monoclinic HfO2, (Ti_{Hf} + S_{O}) complex, lowest formation energy configuration for each q by r2SCAN (remark: the supercell may bias an open shell's anisotropy; not checked against measurements) -> lowest principal value of the elastic dipole (positive if it expands the crystal) (charge -1, Fermi level at the valence band top) 0.5 eV, middle principal value of the elastic dipole (positive if it expands the crystal) (charge -1, Fermi level at the valence band top) 14.3 eV, highest principal value of the elastic dipole (positive if it expands the crystal) (charge -1, Fermi level at the valence band top) 17.4 eV
β-Ga2O3 (space group C2/m), (O_{i} + H_{i}) complex, total spin moment of 1 μB in the +2 charge state and 0 μB in the +1 charge state by HSE06 (remark: the pair isn't bound at some charges; such values missed their lab check) -> effective phonon energy (charge +2, along the +2/+1 configuration coordinate) 29 meV, relaxation energy (charge +1, from the geometry of charge +2) 1.78 eV, Huang Rhys factor (charge +1, from the geometry of charge +2) 41, effective phonon energy (charge +1, along the +2/+1 configuration coordinate) 39 meV, emission width at 0 K (electron capture at charge +2) 0.62 eV